{"formula": "In₂O₃ glass", "case": "reaction In-O + HCl → In-Cl + H-O of one molecule with one In-O bond, single site chosen for a low-energy product: bond length 2.02 Å, In under attack bound to 5 O, departing O bound to 3 In with angles of 91° and 119° to that bond", "xc": "r2SCAN+rVV10", "remark": "this method missed its lab check on reaction energies; a learned potential made the glass; other bonds change too; the search is unsure in glasses with a metal; the molecule falls apart with no barrier; the attacked bond doesn't fully break", "free energy of reaction (each gas at 1 bar, 25 °C) [eV]": -0.04, "free energy of reaction (each gas at 1 bar, 400 °C) [eV]": 0.59, "free energy of reaction (each gas at 1 bar, 900 °C) [eV]": 1.40}
{"formula": "amorphous In-Ga-Zn-O (In:Ga:Zn = 1:3:2)", "case": "O atom (bonded to 2 Ga and 1 Zn; 2.25 Å from the defect) at interstitial H (charge +1; as a hydroxyl; nearest metals Ga at 2.4 Å, Zn at 2.6 Å, In at 3.0 Å, Ga at 3.1 Å and Zn at 3.3 Å)", "xc": "LAK on r2SCAN geometries", "remark": "such values missed their lab check; a learned potential made the glass", "quadrupole coupling C_Q of ¹⁷O [MHz]": 5.22}
{"formula": "WCl₅ adsorbed on the I-precovered (5.6 nm⁻²), Si-terminated (112) surface of tetragonal WSi₂", "case": "slab cell with a surface area of 1.24 nm²", "xc": "rev-vdW-DF2", "remark": "the surface itself rearranges; the layer rearranges into a higher form than its reference, and a lower one may exist; the layer has a lower arrangement that the search missed; may include a further rebuilding of the surface", "net Bader charge on the adsorbate [e]": -0.57, "work function change on adsorption [eV]": 0.29, "highest harmonic wavenumber of the adsorbate [cm-1]": 371}
{"formula": "α-cristobalite SiO₂ cut along the (101) plane and hydroxylated to 4.9 Q³ Si–OH groups per nm²", "case": "etch step (*O)3SiF + HCl(g) + H2O(g) → (*O)2SiClF + *OH + H2O(g) (HCl breaking the Si-O back bond, with H2O as the proton's relay), A_cell = 1.63 nm²", "xc": "transition-state theory on RPBE//r2SCAN+rVV10", "remark": "r2SCAN+rVV10 missed its lab check on barriers; a higher saddle may lie on the way; a proton is already shared or passed in the adsorbed state; this method's largest rise lies between other states", "log10 of the rate constant of crossing the barrier in s⁻¹ (from the adsorbed state, 25 °C)": -18.5, "log10 of the rate constant of crossing the barrier in s⁻¹ (from the adsorbed state, 250 °C)": -4.6}
{"formula": "AlN(101̄0) passivated with NH₂ on Al and H on N, one on each top-layer atom", "case": "reaction N-AlMe(OiPr)* + N2H4 → N-Al(OiPr)(NHNH2)* + CH4 (co-reactant's ligand exchange; following N-H* + AlMe2(OiPr) → N-AlMe(OiPr)* + CH4; the grafted Al is bonded to one N and one NH2 of the surface), in-plane supercell area 0.93 nm²", "xc": "r2SCAN+rVV10", "remark": "this method missed its lab check on barriers; a higher saddle may lie on the way; a lower path may exist", "activation barrier (from the adsorbed state) [eV]": 1.64, "transition-state energy (relative to the separated reactants) [eV]": 1.06, "reverse barrier (from the adsorbed products) [eV]": 1.83, "overall barrier (largest rise from any state to a later one, desorption included) [eV]": 1.64}
{"formula": "zinc blende gallium monophosphide", "sg": "F4̄3m, cubic", "case": "O_P-Te_P pair, charge +1, spin 1/2, about C1 symmetry, nucleus: O with 3 Ga at 1.95 to 2.02 Å, part of the defect, 2.93 Å from the atom with the most spin", "xc": "DD-PBE0 on HSE06 geometries", "remark": "this charge is never the stable one", "isotropic ¹⁷O hyperfine coupling a [MHz]": -188, "axial ¹⁷O hyperfine coupling b (A∥ = a + 2b) [MHz]": -6.31, "quadrupole coupling eQVzz/h of ¹⁷O [MHz]": 6.42, "net spin on the atom (in its Voronoi cell) [electrons]": 0.097}
{"formula": "zinc blende carborundum", "case": "Sc_Si, net magnetization 1 μB (q = 0), 0 μB (q = -1)", "xc": "HSE06 + one-dimensional multiphonon theory", "remark": "from an extrapolated curve; near or past the s-wave limit, so it only shows fast capture; such values missed their lab check badly, and real capture can be far faster", "direct multiphonon capture cross-section at 300 K (hole capture at charge -1) [cm²]": 1.2e-13, "direct multiphonon capture cross-section at 150 K (hole capture at charge -1) [cm²]": 2.3e-13, "direct multiphonon capture cross-section at 450 K (hole capture at charge -1) [cm²]": 8.4e-14, "direct multiphonon capture coefficient at 300 K (hole capture at charge -1) [cm³/s]": 1.1e-06, "activation energy of the capture cross-section near 300 K (hole capture at charge -1) [eV]": -0.02}
{"formula": "adsorbate-free Cu(111)", "case": "band of the N-C stretch of C bonded to two C and N (mixed with the C-C stretch of CH bonded to two C; one mode per cell) at the reacting site after the step aniline → NHPh* + H* (aniline dissociates at a bond to H), 0.9 nm² per periodic cell", "xc": "DFT-PBEsol", "remark": "the product may have lower forms", "mean length of the stretching bonds [Å]": 1.404}
{"formula": "amorphous oxide of In and Zn in the atomic ratio 1:3", "case": "Zn atom (bonded to 4 O at 1.93 to 2.10 Å), sample 7, generated by quenching, no defect introduced", "xc": "LAK on r2SCAN geometries", "remark": "such values missed their lab check; a learned potential made the glass", "quadrupole coupling C_Q of ⁶⁷Zn [MHz]": -22.9}
{"formula": "Sb atom dissolved interstitially in amorphous TiN", "case": "optimized from starting points in the largest free-volume pockets, avg. over sites", "xc": "RPBE on r2SCAN geometries", "remark": "not checked against measurements; a learned potential made the glass; the glass settled further at some sites; an estimate, as the glass settled further at some sites", "solution energy (against bulk Sb) [eV]": 2.48}
{"formula": "α-Al2O3", "sg": "R-3c", "case": "interstitial Ni, charge +1, spin 1/2, about Ci symmetry, nucleus: Al with 6 O at 1.83 to 2.03 Å, 2.81 Å from the atom with the most spin, mean of 2 alike", "xc": "PBEsol on HSE06 geometries", "remark": "the isotropic part lacks core polarization", "isotropic ²⁷Al hyperfine coupling a [MHz]": -1.34, "axial ²⁷Al hyperfine coupling b (A∥ = a + 2b) [MHz]": 0.80}
{"formula": "amorphous Ga2O3", "case": "Ga atom (with a share of the trapped electrons; neighbours O at 1.81, 1.85, 1.87 and 1.94 Å; nearest metal Ga at 2.77 Å; 3.61 Å from the defect) at an O vacancy (charge 0; the missing O was bonded to 3 Ga; nearest metals Ga at 2.1 Å, Ga at 2.1 Å, Ga at 2.3 Å, Ga at 3.0 Å and Ga at 3.2 Å)", "xc": "HSE06 ΔSCF on r2SCAN geometries", "remark": "not checked against measurements; a learned potential made the glass", "core-level Ga 2p binding-energy shift (relative to its element's mean in the defect-free film) [eV]": -0.64}
{"formula": "the aqueous cleavage of the Sn-O bond of Sn(CH3)2(OH)-OSn(OH)2CH3 (a cluster model of a tin-oxo resist) by HF2⁻", "case": "3 further explicit waters, etchant at 1 mol/L, a path on which the metal first binds the new group", "xc": "ωB97M-V/SMD//B3LYP-D4", "remark": "this method missed its lab check; the change with temperature is unreliable; the metal has fewer neighbors than in many solids, so may react far more easily than its film; the metal may hold too few waters; ωB97M-V's barriers on metals are below measured ones; forms with a further bridge, which can be much lower, were left out", "Gibbs energy barrier at 80 °C (largest rise from the reactants or any minimum reached first) [kJ/mol]": 44.9, "log10 of the Eyring rate per bond in s⁻¹ (80 °C, 1 mol/L of etchant)": 6.2}
{"formula": "vacancy-compensated La-doped ZnO in the layered hexagonal phase, kept flat, with 12.5% La and 6.25% vacancies per cation site", "case": "0 GPa, Zn₃₉La₆O₄₈ quasirandom supercell, single configuration", "xc": "HSE06 on r2SCAN+rVV10 geometries", "remark": "not checked against measurements", "highest filled level relative to the wurtzite phase's (aligned at the anions) [eV]": 0.06, "lowest empty level relative to the wurtzite phase's (aligned at the anions) [eV]": -0.09}
{"formula": "one additional F atom incorporated in an amorphous WSi₂ matrix", "case": "single-cell value, strongest binding site, Si neighbor distances 1.65/2.71/2.72 Å, w/o ZPE", "xc": "PBEsol on rescaled r2SCAN geometries", "remark": "not checked against measurements; a most stable site has a host atom moved to another place, and a lower one may have been missed; a learned potential made the glass", "solution energy at the most stable site (per atom, from F2 gas) [eV]": -3.13}
{"formula": "oxidative attack of Cl₂ on the Si–Si bond of Si(SiH₃)(OH)₂–SiH₃ (a cluster representing silicon) in water", "case": "one-step oxidation pathway at c_etchant = 1 M, model with 3 additional explicit H₂O", "xc": "DLPNO-CCSD(T)/CBS//B3LYP-D4 plus ωB97M-V/SMD solvation", "remark": "this method missed its lab check", "Gibbs energy barrier at 25 °C (largest rise from the reactants or any minimum reached first) [kJ/mol]": 70.3, "log10 of the Eyring rate per bond in s⁻¹ (25 °C, 1 mol/L of etchant)": 0.5}
{"formula": "dipalladium silicide", "sg": "P6̄2m, hexagonal", "case": "Clᵢ, p(HCl) = p(H₂) = 1 bar, assuming no compound formation", "xc": "DFT-r2SCAN", "remark": "not checked against measurements", "log10 of the solubility in Cl atoms per host atom (100 °C)": -47.4, "log10 of the solubility in Cl atoms per host atom (400 °C)": -28.6, "log10 of the solubility in Cl atoms per host atom (800 °C)": -19.8}
{"formula": "monoclinic HfO2(001) on amorphous SiO2", "case": "Hf atom (bonded to 6 O at 2.03 to 2.24 Å and 1 Si at 3.08 Å; 2.1 Å from the defect's centre; 1.0 Å into the monoclinic HfO2 from the interface) at an O vacancy (charge 0; 0.6 Å into the amorphous SiO2 from the interface) in a stack", "xc": "HSE06 ΔSCF", "remark": "atoms' shifts narrowly missed their lab check; one small model of the interface; the frozen core made Hf's shifts 21% too large in test molecules", "core-level Hf 4f binding-energy shift (relative to the mean line inside the monoclinic HfO2 without the defect) [eV]": 0.33}
{"formula": "amorphous oxide of Ga and Zn in the atomic ratio 2:1", "case": "O atom (neighbours Ga at 1.84 Å (which has 4 O), Ga at 1.87 Å (4 O), Ga at 2.05 Å (5 O), Zn at 2.37 Å (6 O)), pristine, quenched model 3, 1 eV broadening, energies calibrated against the measured ZnO peak", "xc": "r2SCAN with half a core hole", "remark": "such values missed their lab check; a learned potential made the glass", "onset of the O K-edge absorption (where the cross-section reaches 0.25 Mb) [eV]": 533.16, "centroid of the O K-edge absorption (over 528 to 548 eV) [eV]": 539.24, "peak energy of the O K-edge absorption (1st of 2 peaks) [eV]": 536.5, "peak energy of the O K-edge absorption (2nd of 2 peaks) [eV]": 540.1}
{"formula": "the reaction cyclo[CH(SiCl3)CHCHCHCH]* → (Cp)* + SiCl3* on Si-terminated HfSi(210) (axes b < c < a)", "xc": "optB88-vdW//rev-vdW-DF2", "remark": "not checked against measurements", "reaction energy (each species adsorbed separately) [eV]": -2.10}
{"formula": "GaN(0001) at an Cl coverage of 3/4 relative to the outermost Ga atoms", "case": "one impact of a neutral 25 eV Ar atom, normal incidence, aimed 0.1 Å from the highest Ga atom, on a line passing 1.78 Å from an Cl 1.8 Å above the top and 1.85 Å from an Cl 1.8 Å above the top, slab at 0 K", "xc": "r2SCAN molecular dynamics", "remark": "not checked against measurements; one trajectory, not a mean", "exit angle of the Cl ejected from the front (from the normal) [degrees]": 33, "exit angle of the reflected Ar (from the normal) [degrees]": 45, "scattering angle of the reflected Ar (from its incident direction) [degrees]": 135}
{"formula": "MFM capacitor at V = 0 (film: Pca21 Hf₀.₅Zr₀.₅O₂ (001), both electrodes: RuO₂ (100) with O termination)", "case": "8 cation planes thick, ordered alloy, rutile RuO2 strained to fit the film, abrupt single-domain model, polarization counted from cubic fluorite, with 1/2 O removed for each outermost cation at its top interface, polarized toward the top interface, polarity named as it started, planes counted from the interface that the polarization points away from", "xc": "r2SCAN+rVV10", "remark": "not checked against measurements; the film didn't stay uniform, so its phase and any polarization are only the starting ones; the relaxation didn't fully converge; an electrode reconstructed", "mean cation Bader charge in cation plane 1 [e]": 2.63, "mean cation Bader charge in cation plane 2 [e]": 2.67, "mean cation Bader charge in cation plane 3 [e]": 2.67, "mean cation Bader charge in cation plane 4 [e]": 2.67, "mean cation Bader charge in cation plane 5 [e]": 2.67, "mean cation Bader charge in cation plane 6 [e]": 2.67}
{"formula": "H₂O* → OH* + H* on Rh(211) precovered with 1.7 hfac nm⁻²", "case": "1.78 nm² cell, hfac: hexafluoroacetylacetonate", "xc": "optB88-vdW//rev-vdW-DF2", "remark": "the same calculation in rev-vdW-DF2 missed its lab check on clean surfaces' barriers; the layer has a lower arrangement that the search missed; counts from the reactant's rearranged layer; the search may have missed a lower arrangement of the layer", "reverse activation barrier from the separately adsorbed products [eV]": 1.19}
{"formula": "the gas-phase protolysis Ga(CH3)3 + HN(CH3)2 → Ga(N(CH3)2)(CH3)2 + CH4", "xc": "CCSD(T)//ωB97X-D3(BJ)", "remark": "the same calculation in ωB97M-V missed its lab check on activation energies; its basis overbinds saddles with such heavy atoms, so the barrier is probably too low", "activation enthalpy at 298 K (from separated reactants, singlet path) [kJ/mol]": 49.2}